Calculated properties

SnSSe (space group No. 156), P_Se (site 2 of 3), substituted fraction x = 1/12; LAK (remark: doubtful: it includes the strain energy of another functional's geometry); substitution energy 2.07 eV